Simulation summary

Compound, Space group, Theory, Mean Cu-site bond distance (CN = 18) [Å]
Li3CuB4C4, P2/m, DFT (PBE), 2.627